Relaxed structures from a DFT study of Ag on Al's site in ScAl7N8 (Cm)

They can include metastable forms and reference structures, such as a clean host or a free molecule. Learned potentials proposed many of the starting structures, and made any amorphous part.

A periodic cell (AgAl27N32Sc4, charge +2, atomic moments summing to 1.5 μB), relaxed in r2SCAN with forces of up to 0.20 eV/Å left:
64
Lattice="-5.0116 6.3218 5.4805 5.0116 6.3218 -5.4805 -5.0257 6.3218 -5.484" pbc="T T T"
Al -0.007 11.065 -8.204
N -0.633 9.481 -7.422
Al -2.514 9.47 -7.322
Al -2.438 12.642 -7.286
N -0.534 12.642 -7.287
Al -4.997 9.45 -5.468
N -3.042 9.472 -5.466
Sc -0.002 9.503 -5.489
N 2.057 9.466 -5.475
N -2.996 12.642 -5.483
Al -4.997 15.833 -5.467
N -3.042 15.813 -5.466
Al -2.474 11.086 -4.553
Al -2.474 14.198 -4.553
N -5.594 7.928 -4.52
Al -2.5 7.948 -4.48
Al 2.546 7.917 -4.526
N -5.627 10.921 -4.525
N -0.591 11.161 -4.5
N -5.627 14.362 -4.525
N -5.594 17.356 -4.521
N -0.64 7.943 -4.31
Al -4.951 10.973 -2.804
Al -4.951 14.311 -2.804
N -3.11 4.729 -2.706
N 1.969 4.753 -2.708
Al -5.019 7.897 -2.723
N -3.11 7.911 -2.706
N 1.969 7.888 -2.708
N -3.064 11.033 -2.739
Al 0.002 11.075 -2.737
N -3.064 14.251 -2.739
Al 0.094 4.744 -2.619
Al 0.094 7.896 -2.619
N -5.576 12.642 -2.173
Al -7.462 12.642 -1.957
N -0.625 6.32 -1.926
N -5.644 9.481 -1.942
Al -2.531 12.642 -1.876
N -0.637 12.642 -1.893
N -0.529 3.147 -1.809
Al -2.445 3.159 -1.815
Al -2.525 6.32 -1.833
Al -7.525 9.493 -1.841
Al -2.445 9.481 -1.816
N -0.529 9.494 -1.808
Ag -5.236 12.642 -0.077
Al -4.972 6.32 0.026
N -3.018 6.32 0.023
Sc -0.049 6.32 0.029
Sc -5.014 9.459 -0.008
N -2.955 9.496 0.005
Sc -9.872 12.642 -0.032
N -7.695 12.642 -0.032
N -3.042 12.642 -0.004
Al -2.483 4.714 0.938
Al -2.483 7.926 0.938
N -5.602 7.801 0.981
Al -7.512 11.015 1.001
Al -2.465 11.045 0.954
N -5.651 11.018 1.17
Al -5.009 7.887 2.743
N -3.102 4.743 2.75
N -3.102 7.897 2.75

A periodic cell (AgAl27N32Sc4, charge +4), relaxed in r2SCAN with forces of up to 0.63 eV/Å left:
64
Lattice="-5.0116 6.3218 5.4805 5.0116 6.3218 -5.4805 -5.0257 6.3218 -5.484" pbc="T T T"
Al 0.022 11.068 -8.065
Al -2.503 9.485 -7.337
N -0.614 9.481 -7.346
Al -2.43 12.64 -7.289
N -0.552 12.667 -7.284
N 2.593 6.353 -5.457
N 2.027 9.424 -5.451
N -3.005 9.515 -5.495
N -2.967 12.643 -5.491
N -3.085 15.74 -5.522
Al -5.005 15.762 -5.498
N -2.695 6.326 -5.375
Sc -0.088 9.325 -5.425
Sc -5.053 12.649 -5.383
N -1.364 6.272 -4.786
Al -2.431 11.096 -4.568
N -0.534 11.096 -4.581
Al -2.443 14.204 -4.582
N -5.259 8.038 -4.478
Al -3.226 7.999 -4.473
Al 2.739 7.994 -4.497
N -5.653 10.93 -4.521
N -5.659 14.368 -4.525
N -5.331 17.27 -4.448
N -1.083 5.07 -4.312
N 1.948 4.773 -2.763
Al -4.963 11.044 -2.794
N -3.051 11.071 -2.766
Al 0.078 11.087 -2.812
Al -4.967 14.296 -2.802
N -3.051 14.265 -2.771
N 2.013 7.923 -2.75
N -3.115 4.741 -2.593
Al 0.049 4.833 -2.647
Al -4.981 7.943 -2.569
N -3.074 7.94 -2.646
Al 0.2 7.925 -2.4
N -5.586 12.676 -2.091
N -0.531 12.668 -2.09
Al -7.435 12.678 -1.966
Al -2.402 12.668 -1.984
N -0.532 3.21 -1.878
N -0.587 6.39 -1.906
N -5.609 9.535 -1.868
N -0.53 9.522 -1.869
Al -2.458 3.152 -1.801
Al -2.497 6.351 -1.793
Al -7.483 9.546 -1.833
Al -2.457 9.533 -1.822
Ag -4.509 12.786 -0.257
Al 0.046 3.263 -0.067
Sc -0.289 12.629 -0.103
Al -4.954 6.342 0.019
N -3.021 6.343 0.032
N -2.967 9.577 0.011
Sc -5.074 9.677 0.069
Al -2.503 4.729 0.927
N -5.56 7.903 0.9
Al -2.505 7.954 0.926
Al -8.038 10.908 1.045
Al -2.297 11.017 0.99
Al -4.953 7.944 2.675
N -3.077 7.935 2.75
N -3.061 4.762 2.756

A periodic cell (AgAl27N32Sc4, charge -4), relaxed in r2SCAN with forces of up to 0.13 eV/Å left:
64
Lattice="-5.0116 6.3218 5.4805 5.0116 6.3218 -5.4805 -5.0257 6.3218 -5.484" pbc="T T T"
Al 0.02 11.045 -8.163
N -0.678 9.49 -7.426
Al -2.536 9.473 -7.318
Al -2.486 12.643 -7.261
N -0.567 12.642 -7.279
Al -2.537 15.812 -7.318
Sc -0.016 9.317 -5.483
Al -4.944 9.398 -5.481
N -3.032 9.454 -5.484
N -3.032 15.832 -5.484
Al -4.945 15.887 -5.483
N 2.536 6.321 -5.399
N 2.07 9.456 -5.44
N -3.005 12.642 -5.445
Sc -5.132 12.644 -5.206
N -5.577 10.775 -4.563
Al -2.473 11.051 -4.558
N -0.591 11.118 -4.571
Al -2.474 14.234 -4.559
N -5.578 14.512 -4.563
Al -2.52 7.856 -4.514
Al 2.628 7.917 -4.491
N -5.514 7.988 -4.432
N -5.514 17.296 -4.432
N -0.723 7.934 -4.269
N -5.996 12.643 -2.982
N -3.074 11.009 -2.762
Al -0.036 11.069 -2.791
N -3.073 14.276 -2.762
N 1.927 4.762 -2.689
Al -4.993 7.918 -2.682
N 1.927 7.881 -2.69
Al -5.024 11.076 -2.725
Al -5.023 14.209 -2.725
N -3.105 4.745 -2.647
Al 0.006 4.763 -2.631
N -3.106 7.897 -2.647
Al 0.006 7.878 -2.629
N -0.678 12.644 -2.065
N -5.69 9.472 -1.945
Al -7.507 12.642 -1.922
N -0.546 3.11 -1.791
Al -2.448 3.151 -1.791
Al -2.485 6.321 -1.775
N -0.606 6.32 -1.775
Al -2.449 9.491 -1.791
N -0.547 9.531 -1.791
Al -2.633 12.643 -1.793
Ag -5.008 12.644 -0.292
N -8.039 12.643 -0.052
Al -4.98 6.321 0.031
N -2.943 9.508 0.041
Sc -5.029 9.646 -0.003
Sc -0.194 12.642 -0.048
N -3.029 6.321 0.057
N -5.604 7.846 0.909
Al -2.401 4.727 1.012
Al -2.402 7.915 1.012
Al -2.384 11.047 0.99
Al -7.531 11.108 0.966
N -5.733 11.032 1.21
Al -5.046 7.895 2.687
N -3.175 4.691 2.756
N -3.174 7.95 2.757

A periodic cell (AgAl27N32Sc4, charge -3, atomic moments summing to 0.6 μB), relaxed in r2SCAN:
64
Lattice="-5.0116 6.3218 5.4805 5.0116 6.3218 -5.4805 -5.0257 6.3218 -5.484" pbc="T T T"
Al 0.006 11.039 -8.167
N -0.686 9.48 -7.429
Al -2.549 9.474 -7.327
Al -2.475 12.643 -7.299
N -0.565 12.643 -7.293
Al -2.548 15.812 -7.327
Sc -0.011 9.336 -5.492
Al -4.986 9.458 -5.46
N -3.07 9.484 -5.49
N 2.082 9.463 -5.461
N -2.972 12.643 -5.475
Al -4.986 15.828 -5.46
N -3.07 15.802 -5.49
N 2.557 6.321 -5.435
Sc -5.054 12.643 -5.373
Al -2.456 11.053 -4.565
N -0.581 11.125 -4.564
Al -2.456 14.233 -4.565
Al -2.56 7.874 -4.519
Al 2.614 7.918 -4.516
N -5.616 10.899 -4.534
N -5.616 14.386 -4.534
N -5.531 8.026 -4.437
N -5.531 17.26 -4.437
N -0.768 7.982 -4.291
N -3.076 11.031 -2.762
Al -0.012 11.064 -2.788
N -3.076 14.255 -2.762
N -3.122 4.736 -2.653
Al 0 4.749 -2.677
N 1.92 4.759 -2.716
Al -5.005 7.925 -2.687
N -3.122 7.906 -2.653
Al 0 7.892 -2.677
N 1.92 7.883 -2.715
Al -5.014 11.042 -2.747
Al -5.014 14.245 -2.747
N -5.781 12.643 -2.337
N -0.63 12.643 -2.057
N -5.697 9.484 -1.948
Al -7.546 12.643 -1.878
Al -2.449 3.149 -1.81
N -0.543 3.122 -1.787
Al -2.505 6.321 -1.805
N -0.618 6.321 -1.846
Al -2.449 9.493 -1.81
N -0.542 9.519 -1.787
Al -2.54 12.643 -1.829
Ag -4.918 12.642 -0.098
Al -4.988 6.321 0.024
N -3.031 6.321 0.045
N -2.929 9.501 0.02
Sc -5.022 9.627 -0.011
N -8.059 12.643 -0.028
Sc -0.189 12.643 -0.033
N -5.593 7.838 0.917
Al -2.462 4.708 0.959
Al -2.462 7.934 0.959
Al -2.397 11.046 0.964
Al -7.572 11.089 0.961
N -5.78 10.981 1.19
N -3.145 4.713 2.733
Al -5.024 7.9 2.692
N -3.144 7.929 2.733

A periodic cell (AgAl27N32Sc4, charge -1, atomic moments summing to 0.7 μB), relaxed in r2SCAN:
64
Lattice="-5.0116 6.3218 5.4805 5.0116 6.3218 -5.4805 -5.0257 6.3218 -5.484" pbc="T T T"
Al 0.022 11.042 -8.178
N -0.645 9.471 -7.414
Al -2.522 9.476 -7.327
Al -2.455 12.643 -7.303
N -0.549 12.644 -7.298
N 2.429 6.324 -5.479
Sc -0.025 9.415 -5.474
Al -4.977 9.469 -5.464
N -3.045 9.488 -5.479
N 2.054 9.452 -5.474
N -2.957 12.644 -5.478
Al -4.978 15.819 -5.466
N -3.046 15.8 -5.476
Sc -5.034 12.645 -5.425
Al -2.464 11.067 -4.55
Al -2.464 14.22 -4.55
Al -2.569 7.871 -4.521
Al 2.617 7.922 -4.519
N -5.541 8.026 -4.452
N -5.625 10.929 -4.543
N -0.584 11.135 -4.536
N -5.625 14.36 -4.543
N -5.54 17.263 -4.454
N -0.73 7.911 -4.327
Al -5.008 11.038 -2.785
Al 0.032 11.069 -2.773
Al -5.009 14.251 -2.786
N -3.103 4.731 -2.675
Al 0.025 4.758 -2.666
N 1.937 4.757 -2.723
Al -4.99 7.925 -2.696
N -3.104 7.914 -2.673
Al 0.024 7.887 -2.665
N 1.936 7.887 -2.721
N -3.084 11.05 -2.741
N -3.085 14.241 -2.742
N -5.653 12.645 -2.149
N -0.586 12.644 -2.037
N -0.618 6.323 -1.871
N -5.659 9.497 -1.934
Al -7.495 12.645 -1.861
Al -2.461 12.645 -1.877
N -0.532 3.135 -1.806
Al -2.446 3.151 -1.817
Al -2.507 6.323 -1.815
Al -7.536 9.492 -1.846
Al -2.449 9.495 -1.817
N -0.535 9.512 -1.808
Al -4.988 6.324 0.021
N -3.039 6.322 0.031
N -2.959 9.515 0.008
Sc -5.038 9.553 0.005
N -8.046 12.646 -0.027
Ag -4.894 12.645 -0.034
Sc -0.149 12.644 -0.027
Al -2.474 4.711 0.935
N -5.596 7.834 0.946
Al -2.474 7.934 0.935
Al -2.394 11.047 0.959
Al -7.579 11.099 0.958
N -5.739 11.056 1.153
N -3.094 4.729 2.733
Al -4.98 7.898 2.709
N -3.094 7.918 2.733

A periodic cell (AgAl27N32Sc4, charge +1, atomic moments summing to 0.7 μB), relaxed in r2SCAN with forces of up to 0.12 eV/Å left:
64
Lattice="-5.0116 6.3218 5.4805 5.0116 6.3218 -5.4805 -5.0257 6.3218 -5.484" pbc="T T T"
Al -0.023 11.068 -8.204
N -0.653 9.482 -7.433
Al -2.532 9.471 -7.324
Al -2.456 12.643 -7.282
N -0.553 12.643 -7.282
Al -2.532 15.815 -7.324
Al -5.017 9.436 -5.467
N -3.058 9.464 -5.465
Sc -0.017 9.48 -5.494
N 2.04 9.46 -5.477
N -2.994 12.643 -5.473
Al -5.017 15.85 -5.466
N -3.058 15.822 -5.465
Sc -5.071 12.643 -5.416
Al -2.483 11.077 -4.552
Al -2.483 14.208 -4.552
N -5.615 7.913 -4.518
Al -2.485 7.947 -4.466
Al 2.519 7.904 -4.529
N -5.641 10.901 -4.54
N -0.603 11.154 -4.504
N -5.641 14.384 -4.539
N -5.616 17.372 -4.518
N -0.643 7.966 -4.288
Al -4.973 10.98 -2.816
Al -4.974 14.305 -2.816
N -3.129 4.733 -2.698
N 1.947 4.758 -2.702
Al -5.034 7.895 -2.724
N -3.128 7.909 -2.697
N 1.947 7.885 -2.702
N -3.079 11.033 -2.743
Al -0.011 11.074 -2.741
N -3.08 14.252 -2.743
Al 0.057 4.753 -2.608
Al 0.058 7.889 -2.608
N -5.585 12.642 -2.218
N -5.664 9.482 -1.953
Al -7.453 12.642 -1.967
N -0.635 6.321 -1.875
Al -2.544 12.643 -1.87
N -0.646 12.643 -1.898
N -0.545 3.138 -1.803
Al -2.458 3.157 -1.814
Al -2.527 6.321 -1.817
Al -2.457 9.485 -1.814
N -0.545 9.504 -1.803
Ag -5.248 12.644 -0.113
Al -4.99 6.321 0.031
N -3.04 6.321 0.033
Sc -5.029 9.484 -0.013
N -2.971 9.504 0.003
Sc -9.875 12.643 -0.037
N -7.688 12.643 -0.033
N -3.064 12.643 -0.017
Al -2.491 4.706 0.934
Al -2.491 7.936 0.934
N -5.615 7.809 0.977
Al -7.497 11.017 1.014
Al -2.493 11.059 0.951
N -5.655 10.997 1.192
N -3.117 4.745 2.747
Al -5.023 7.89 2.739
N -3.117 7.897 2.747

A periodic cell (AgAl27N32Sc4, charge +3, atomic moments summing to 0.7 μB), relaxed in r2SCAN with forces of up to 0.15 eV/Å left:
64
Lattice="-5.0116 6.3218 5.4805 5.0116 6.3218 -5.4805 -5.0257 6.3218 -5.484" pbc="T T T"
Al 0.026 11.061 -8.091
N -0.615 9.477 -7.352
Al -2.507 9.485 -7.34
Al -2.436 12.632 -7.29
N -0.555 12.66 -7.289
N 2.603 6.357 -5.455
N 2.029 9.427 -5.451
N -3 9.504 -5.489
N -2.964 12.64 -5.487
Al -4.994 15.778 -5.485
N -3.074 15.754 -5.511
N -2.74 6.33 -5.393
Sc -0.086 9.306 -5.434
Sc -5.051 12.648 -5.379
N -1.397 6.378 -4.699
Al -2.432 11.089 -4.563
N -0.537 11.087 -4.583
Al -2.44 14.204 -4.576
N -5.269 8.038 -4.471
Al -3.203 7.973 -4.467
Al 2.737 7.984 -4.503
N -5.649 10.924 -4.531
N -5.655 14.374 -4.534
N -0.988 5.074 -4.364
N -5.388 17.264 -4.446
N 1.935 4.771 -2.757
Al -4.971 11.052 -2.795
N -3.052 11.068 -2.762
Al 0.074 11.084 -2.813
Al -4.974 14.279 -2.802
N -3.052 14.264 -2.769
Al 0.021 4.834 -2.681
N 2.008 7.919 -2.746
N -3.117 4.74 -2.601
Al -4.989 7.944 -2.573
N -3.088 7.941 -2.633
Al 0.186 7.911 -2.417
N -5.596 12.668 -2.122
N -0.535 12.661 -2.086
Al -2.411 12.668 -1.958
N -0.533 3.203 -1.875
N -0.592 6.383 -1.891
N -5.62 9.535 -1.881
N -0.528 9.515 -1.868
Al -7.427 12.67 -1.943
Al -2.46 3.152 -1.802
Al -2.497 6.347 -1.798
Al -7.489 9.545 -1.835
Al -2.459 9.531 -1.816
Ag -4.512 12.825 -0.251
Al 0.05 3.251 -0.065
Sc -0.253 12.617 -0.09
Al -4.961 6.34 0.017
N -3.025 6.341 0.033
N -2.973 9.577 0.01
Sc -5.079 9.697 0.057
Al -2.5 4.727 0.928
N -5.563 7.901 0.902
Al -2.503 7.958 0.927
Al -7.896 10.929 1.044
Al -2.314 11.028 0.987
Al -4.956 7.938 2.675
N -3.078 7.931 2.749
N -3.066 4.757 2.752

A periodic cell (AgAl27N32Sc4, charge -2), relaxed in r2SCAN:
64
Lattice="-5.0116 6.3218 5.4805 5.0116 6.3218 -5.4805 -5.0257 6.3218 -5.484" pbc="T T T"
Al 0.017 11 -8.207
N -0.643 9.412 -7.46
Al -2.513 9.47 -7.352
Al -2.453 12.609 -7.295
Al -2.565 15.813 -7.32
N -0.641 12.302 -7.111
Al -4.99 9.488 -5.5
N -3.021 9.483 -5.487
Sc -0.042 9.524 -5.519
N 2.011 9.515 -5.508
N -2.993 12.636 -5.454
Sc -5.008 6.345 -5.44
Al 0.018 12.597 -5.425
Al -4.992 15.808 -5.435
N -3.065 15.795 -5.438
N -0.505 7.814 -4.557
Al -2.398 7.889 -4.556
Al 2.502 7.919 -4.561
N -5.607 10.963 -4.511
Al -2.476 11.073 -4.524
Al -2.476 14.199 -4.541
N -5.614 14.308 -4.506
N -5.618 17.282 -4.482
N -0.611 11.134 -4.42
Al 0.041 4.74 -2.771
Al -4.978 14.218 -2.756
N -3.072 4.722 -2.741
N 1.926 4.726 -2.749
Ag -4.905 7.838 -2.68
N -2.665 7.924 -2.741
Al -0.024 7.88 -2.745
N 1.914 7.874 -2.722
N -3.081 11.046 -2.714
Al -4.995 11.055 -2.743
Al 0.033 11.089 -2.701
N -3.071 14.23 -2.724
N -0.528 3.171 -1.872
Al -2.469 6.316 -1.859
N -0.572 6.272 -1.94
N -0.622 12.642 -1.914
N -5.539 12.666 -1.859
Al -2.438 3.163 -1.831
Al -2.382 9.486 -1.825
N -0.463 9.508 -1.788
N -5.779 9.718 -1.834
Al -7.448 12.637 -1.846
Al -2.498 12.639 -1.831
Sc -5.016 9.447 -0.054
N -3.02 6.314 0.009
Sc -0.014 6.312 -0.007
N -2.925 9.479 -0.012
N -7.922 12.65 -0.018
Al -4.983 12.621 -0.013
N -3.055 12.614 0
N -0.702 1.7 0.724
Al -2.468 4.718 0.94
Al -2.466 7.91 0.928
Al -2.465 11.044 0.935
Al -7.463 11.072 0.926
N -5.615 7.78 0.991
N -5.591 11.142 0.964
N -3.098 4.777 2.737
Al -4.998 7.873 2.747
N -3.088 7.879 2.739

A periodic cell (AgAl27N32Sc4, atomic moments summing to 1.5 μB), relaxed in r2SCAN:
64
Lattice="-5.0116 6.3218 5.4805 5.0116 6.3218 -5.4805 -5.0257 6.3218 -5.484" pbc="T T T"
Al 0.03 10.977 -8.208
N -0.646 9.426 -7.437
Al -2.517 9.476 -7.343
Al -2.459 12.599 -7.28
Al -2.586 15.827 -7.326
N -0.582 12.357 -7.121
Sc -5.024 6.342 -5.456
N -2.946 6.331 -5.487
Al 0.031 6.32 -5.473
N 1.975 6.324 -5.467
N -3.024 9.498 -5.477
Sc -0.043 9.521 -5.5
N 2.021 9.517 -5.495
Al -4.971 9.55 -5.516
N -2.981 12.648 -5.462
N -3.044 15.807 -5.457
Al -4.991 15.813 -5.436
N -5.686 8.087 -4.686
Al -2.43 7.898 -4.58
Al 2.494 7.943 -4.558
N -0.55 7.819 -4.514
N -5.605 11.001 -4.52
Al -2.472 11.089 -4.525
Al -2.473 14.208 -4.535
N -5.613 14.325 -4.495
N -5.612 17.298 -4.483
N -0.606 11.142 -4.421
Al 0.027 4.758 -2.767
Al -4.975 11.106 -2.774
N -3.075 4.72 -2.738
N 1.925 4.743 -2.734
Ag -5.04 7.82 -2.687
N -2.847 7.912 -2.728
Al 0.032 7.881 -2.741
N 1.957 7.875 -2.715
N -3.078 11.054 -2.715
Al 0.026 11.09 -2.697
Al -4.981 14.227 -2.745
N -3.074 14.236 -2.723
N -0.614 6.311 -1.956
N -0.529 3.183 -1.859
N -5.743 9.677 -1.919
N -0.623 12.653 -1.909
Al -2.442 3.162 -1.828
Al -2.495 6.286 -1.827
Al -2.401 9.514 -1.807
N -0.49 9.483 -1.8
Al -7.462 12.652 -1.835
N -5.546 12.659 -1.834
Al -2.502 12.651 -1.832
N -3.026 6.326 0.023
Sc -0.014 6.349 -0.017
Sc -5.022 9.461 -0.027
N -2.947 9.488 -0.005
Al -4.976 6.28 0.096
Al -2.465 4.734 0.946
Al -2.467 7.922 0.945
Al -7.473 11.081 0.934
Al -2.469 11.055 0.944
N -5.604 7.801 0.994
N -5.592 11.148 0.956
N -3.094 4.778 2.751
Al -4.991 7.89 2.753
N -3.087 7.889 2.751

A periodic cell (AgAl27N32Sc4, charge +2), relaxed in r2SCAN with forces of up to 0.17 eV/Å left:
64
Lattice="-5.0116 6.3218 5.4805 5.0116 6.3218 -5.4805 -5.0257 6.3218 -5.484" pbc="T T T"
Al 0.063 10.937 -8.239
N -0.642 9.425 -7.438
Al -2.612 15.817 -7.35
Al -2.516 9.458 -7.341
Al -2.483 12.591 -7.295
N -0.53 12.387 -7.147
Al 0.04 6.308 -5.469
N 2.004 6.324 -5.467
Sc 4.994 6.339 -5.46
N -3.015 9.485 -5.473
Sc -0.041 9.502 -5.498
N 2.031 9.502 -5.497
Al -4.946 9.577 -5.519
N -2.943 12.638 -5.478
Al -4.979 15.803 -5.454
N -3.008 15.796 -5.479
Al -2.442 7.875 -4.597
Al 2.462 7.943 -4.554
N -5.678 8.133 -4.607
N -0.565 7.801 -4.507
N -5.596 11.013 -4.534
Al -2.459 11.074 -4.529
Al -2.46 14.201 -4.532
N -5.6 14.324 -4.5
N -5.6 17.29 -4.499
N -0.592 11.138 -4.442
Al 0.031 4.736 -2.768
Al -4.951 11.12 -2.805
Al -4.973 14.212 -2.75
N -3.061 4.696 -2.743
N 1.942 4.733 -2.731
Ag -5.081 7.799 -2.69
N -2.923 7.858 -2.715
Al 0.029 7.865 -2.745
N 1.962 7.86 -2.718
N -3.067 11.04 -2.722
Al 0.028 11.08 -2.707
N -3.071 14.222 -2.731
N -0.617 6.298 -1.965
N -5.729 9.62 -2.018
N -0.613 12.643 -1.91
Al -2.433 3.138 -1.83
N -0.517 3.159 -1.843
Al -2.488 6.239 -1.811
Al -2.413 9.506 -1.801
N -0.502 9.465 -1.816
Al -7.472 12.641 -1.834
N -5.547 12.632 -1.823
Al -2.495 12.641 -1.844
N -3.011 6.318 0.023
Sc 0 6.358 -0.027
Sc -5.044 9.457 -0.042
N -2.969 9.478 -0.009
N -7.982 12.638 -0.007
Al -4.936 6.279 0.124
Al -2.459 4.728 0.94
Al -2.459 7.92 0.945
Al -2.47 11.036 0.938
Al -7.468 11.076 0.927
N -5.582 7.801 0.992
N -5.58 11.132 0.954
N -3.087 4.763 2.743
N -3.073 7.878 2.749
Al -4.97 7.88 2.755

A periodic cell (AgAl27N32Sc4, charge +4), relaxed in r2SCAN with forces of up to 0.39 eV/Å left:
64
Lattice="-5.0116 6.3218 5.4805 5.0116 6.3218 -5.4805 -5.0257 6.3218 -5.484" pbc="T T T"
Al 0.204 10.744 -8.481
N -0.695 12.991 -8.072
N -0.623 9.505 -7.497
Al -2.482 9.5 -7.435
Al -2.605 15.833 -7.351
Al -3.207 12.65 -7.342
N -0.56 12.494 -7.037
Al -4.752 9.802 -5.68
Sc -0.061 9.648 -5.564
N -2.998 6.38 -5.517
N -2.91 9.516 -5.522
N 2.025 9.478 -5.501
N -3.043 12.658 -5.497
Al -4.961 15.837 -5.523
N -3.05 15.827 -5.476
Sc -5.081 6.514 -5.385
Al -2.285 7.884 -4.664
N -0.333 7.842 -4.629
Al 1.789 7.901 -4.562
Al -2.491 14.236 -4.568
N -5.573 17.38 -4.604
N -5.582 10.894 -4.515
Al -2.446 11.154 -4.518
N -5.606 14.423 -4.49
N -0.588 11.21 -4.408
Ag -4.595 8.383 -3.056
Al -0.006 4.689 -2.862
N -3.017 4.739 -2.75
N 1.896 4.733 -2.805
N -2.55 7.899 -2.812
N 1.797 7.942 -2.724
Al -0.188 7.966 -2.736
Al -4.993 11.102 -2.738
N -3.081 11.081 -2.737
Al 0.047 11.132 -2.658
Al -4.968 14.233 -2.748
N -3.067 14.246 -2.744
N -5.782 9.623 -1.956
Al -2.367 6.285 -1.862
N -0.416 6.268 -1.914
Al -7.494 12.668 -1.88
N -5.575 12.678 -1.891
Al -2.484 12.67 -1.854
Al -2.426 3.125 -1.817
N -0.518 3.154 -1.828
Al -2.367 9.56 -1.825
N -0.496 9.559 -1.814
N -0.586 12.7 -1.829
Sc -5.046 9.464 -0.079
N -2.964 9.507 -0.051
Al -4.991 12.571 -0.102
N -2.936 6.325 -0.012
N -3.021 12.634 -0.02
Sc -0.114 6.377 0.12
Al -4.805 6.343 0.348
Al -2.447 7.995 0.924
Al -7.486 11.104 0.854
Al -2.463 11.061 0.886
N -5.629 11.156 0.902
Al -2.442 4.659 0.957
N -5.609 7.828 1.001
N -3.092 4.797 2.717
N -3.079 7.917 2.711
Al -4.966 7.9 2.758

A periodic cell (AgAl27N32Sc4, charge -4), relaxed in r2SCAN with forces of up to 0.11 eV/Å left:
64
Lattice="-5.0116 6.3218 5.4805 5.0116 6.3218 -5.4805 -5.0257 6.3218 -5.484" pbc="T T T"
Al 0.013 11.057 -8.196
N -0.596 9.316 -7.572
Al -2.435 9.546 -7.373
Al -2.481 12.563 -7.271
Al -2.565 15.786 -7.332
N -0.943 11.662 -6.735
Sc -0.109 9.705 -5.624
N -2.886 6.349 -5.493
Al -4.979 9.497 -5.495
N -3.007 9.511 -5.511
N 1.986 9.544 -5.514
N -3.071 12.694 -5.435
Al -4.973 15.814 -5.411
N -3.044 15.802 -5.438
Sc -4.989 6.384 -5.306
N -0.445 7.877 -4.676
N -5.754 8.075 -4.684
Al -2.331 7.941 -4.621
Al -2.404 11.138 -4.579
Al 2.447 7.947 -4.549
N -5.601 10.963 -4.517
Al -2.477 14.208 -4.529
N -5.6 14.292 -4.539
N -5.643 17.273 -4.481
N -0.564 11.194 -4.274
N -3.056 4.684 -2.767
Al -0.003 4.738 -2.804
N 1.868 4.729 -2.801
Al -0.212 7.908 -2.785
N -2.42 8.031 -2.811
Al -4.975 11.031 -2.766
Al -4.939 14.152 -2.796
N 1.856 7.862 -2.714
N -3.06 11.076 -2.729
N -3.042 14.21 -2.717
Ag -4.972 7.64 -2.572
Al 0.085 11.125 -2.612
N -0.654 6.247 -1.99
N -0.532 3.172 -1.858
Al -2.644 6.393 -1.913
N -5.761 9.658 -1.901
N -5.526 12.622 -1.885
Al -2.446 3.162 -1.824
Al -2.331 9.548 -1.835
Al -2.45 12.643 -1.824
Al -7.43 12.657 -1.844
N -0.572 12.678 -1.816
N -0.421 9.56 -1.732
Sc -0.083 6.302 -0.073
Sc -5.011 9.377 -0.11
Al -4.985 6.309 0.004
N -2.979 6.315 0.045
N -2.923 9.479 -0.034
Al -4.963 12.638 -0.047
N -3.042 12.622 -0.01
Al -2.449 7.92 0.931
Al -2.482 11.044 0.918
Al -7.439 11.073 0.918
N -5.573 11.129 0.903
Al -2.466 4.719 0.95
N -5.626 7.786 1.034
N -3.072 7.903 2.743
N -3.055 4.785 2.767
Al -4.979 7.881 2.773

A periodic cell (AgAl27N32Sc4, charge -3, atomic moments summing to 0.6 μB), relaxed in r2SCAN with forces of up to 0.16 eV/Å left:
64
Lattice="-5.0116 6.3218 5.4805 5.0116 6.3218 -5.4805 -5.0257 6.3218 -5.484" pbc="T T T"
Al 0.012 10.992 -8.214
N -0.64 9.397 -7.477
Al -2.504 9.489 -7.368
Al -2.486 12.604 -7.289
Al -2.597 15.816 -7.32
N -0.709 12.201 -7.083
Al -4.974 9.481 -5.472
N -2.998 9.505 -5.498
N 2.02 9.524 -5.499
Sc -0.04 9.596 -5.543
N -3.034 12.662 -5.45
Sc -4.986 6.354 -5.415
Al -5.009 15.826 -5.442
N -3.088 15.799 -5.435
N -5.716 8.022 -4.71
N -0.474 7.842 -4.618
Al -2.364 7.904 -4.591
Al 2.499 7.93 -4.546
N -5.583 10.954 -4.501
Al -2.455 11.115 -4.536
Al -2.501 14.213 -4.521
N -5.61 14.319 -4.51
N -5.618 17.3 -4.482
N -0.591 11.202 -4.423
Al 0.028 4.735 -2.788
N 1.905 4.729 -2.761
N -2.564 7.948 -2.783
Al -0.093 7.889 -2.771
Al -4.983 14.212 -2.758
N -3.072 4.721 -2.75
N 1.875 7.874 -2.721
Al -4.989 11.05 -2.736
N -3.071 11.069 -2.722
Al 0.03 11.121 -2.705
N -3.087 14.24 -2.702
Ag -4.896 7.815 -2.613
N -0.583 6.265 -1.952
Al -2.495 6.34 -1.869
Al -7.443 12.638 -1.856
N -5.536 12.663 -1.87
N -0.615 12.656 -1.875
Al -2.431 3.173 -1.821
N -0.522 3.183 -1.837
Al -2.379 9.501 -1.835
N -0.455 9.537 -1.795
N -5.83 9.753 -1.849
Al -2.49 12.653 -1.819
Sc -4.993 9.354 -0.121
N -2.952 6.298 0.024
Sc -0.055 6.311 -0.014
Al -4.96 6.39 0.002
N -2.879 9.505 -0.02
Al -4.971 12.612 -0.022
N -3.044 12.627 0.007
N -7.903 12.653 -0.023
Al -2.47 7.925 0.915
Al -7.437 11.062 0.916
Al -2.47 11.052 0.933
Al -2.444 4.715 0.956
N -5.574 11.132 0.95
N -5.671 7.795 1.06
N -3.109 4.788 2.735
N -3.094 7.89 2.74
Al -5.01 7.887 2.769
